cubic YRhPdIn intermetallic [F-43m, No. 216] | r2SCAN+SOC | N(E) within ~0.4 eV of EF 0.597 states/eV per atom